[PET-OMAD-S (machine-learned potential)] NbPd6Au2 in Immm: shear modulus (Hill average) = 69.78 GPa, Young's modulus (Hill average) = 186.4 GPa, highest zone-centre vibration of the computed cell = 210.1 cm⁻¹, energy of mixing from NbPd8 and NbAu8 in the I4/mmm structure = -78.18 meV/atom, Poisson's ratio (Hill average) = 0.336, longitudinal speed of sound in a polycrystal = 4.550 km/s